amorphous In-Zn mixed oxide with a molar In-to-Zn ratio of 2:1, O atom (of those within 4 Å) whose 1s level changes most at an O vacancy holding one H (charge +1)
functional: r2SCAN ΔSCF
remark: not checked against measurements; a learned potential made the glass; some sites include a lasting rearrangement of the glass
O 1s binding energy shift scatter (1σ, 6 sites): 0.30 eV

a-InGaZnO₄ at a low density of 5.53 g/cm³, O atom (of those within 4 Å) whose 1s level changes most at an O vacancy holding one H (charge +1)
functional: LAK ΔSCF on r2SCAN geometries
remark: not checked against measurements; a learned potential made the glass; some sites aren't minima in HSE06; some sites include a lasting rearrangement of the glass
O 1s binding energy shift scatter (1σ, 24 sites): 0.52 eV